According to DFT-PBEsol, Mg2Zn2S3Se in P4/mmm has a formation energy of -0.9 eV per atom.

According to optPBE-vdW, Y2CoNi3Si2Ge2 in I212121 (remark: doubtful: it includes the strain energy of another functional's geometry) has a formation energy of -0.7 eV per atom.

According to DFT (LDA), CuBiTe3 in Cmc21 (remark: doubtful: it includes the strain energy of another functional's geometry) has a formation energy of 0.0 eV per atom.

At the SCAN+rVV10 level, Ni12V2NbTa in #42 (remark: doubtful: it includes the strain energy of another functional's geometry) shows a formation energy of -0.3 eV per atom.

At the DFT-PBEsol level, Ti3Zr5Se8 in #8 shows a formation energy of -1.3 eV per atom.

According to WC, AlGa2ScN4 in #40 (remark: doubtful: it includes the strain energy of another functional's geometry) has a formation energy of -1.0 eV per atom.

At the MACE-MPA-0 (machine-learned potential) level, FeNb8 in #69 shows a formation energy of 0.0 eV per atom.

At the DFT-r2SCAN level, Ga4Al2P5As in #1 shows a formation energy of -0.6 eV per atom.

According to DFT-HSE06, BiSnPd2In in #12 has a formation energy of -0.5 eV per atom.

According to r2SCAN+rVV10, GaB3N3P in #156 has a formation energy of -0.5 eV per atom.

At the SOGGA11 level, Ga3AlPt10Y2 in #38 (remark: doubtful: it includes the strain energy of another functional's geometry) shows a formation energy of -0.9 eV per atom.

According to DFT-PBEsol, Zn2OS in I-42d has a formation energy of -1.1 eV per atom.